Simulation summary

In experiments on unstrained AlAs (zincblende, F-43m), the band gap is 2.15 eV (298 K). At the HSE06 hybrid DFT level, NiAs-type AlAs (+1% uniaxial strain along [0001]) shows a calculated band gap of 0.00 eV. At the r2SCAN+rVV10 level, Ba<sub>2</sub>CuO<sub>2</sub>F<sub>2</sub> (space group No. 139) shows a volume of 15.7 Å³/atom. At the MACE-MPA-0 (machine-learned potential) level, AgCuBi (space group No. 216) shows a highest zone-centre vibration of the computed cell of 136.3 cm⁻¹. At the DFT-LDA level, CaTlInBrCl<sub>3</sub> (space group No. 8) (remark: doubtful: it includes the strain energy of another functional's geometry) shows an energy of mixing from CaTlInBr4 and CaTlInCl4 in the Cm structure of 7.821 meV/atom. According to SevenNet-0 (machine-learned potential), HfZr2Rh (space group P4/mmm) has a formation energy of -0.39 eV/atom. At the WC level, NaAgGa<sub>2</sub>Te<sub>4</sub> (space group No. 82) (-0.75% biaxial strain in the (001) plane) shows an energy relative to the unstrained cell of 0.334 meV/atom and a mean in-plane stress, positive in tension of -0.223 GPa. At the r2SCAN meta-GGA level, Na<sub>6</sub>AgAuO<sub>2</sub> (space group No. 187) shows a lowest optical phonon at the zone centre (negative if imaginary) of -37.19 cm⁻¹. At the PET-OMAD-S (machine-learned potential) level, ZrCuIn (space group No. 194) (remark: without LO-TO splitting) shows a highest zone-center phonon frequency of 211 cm-1.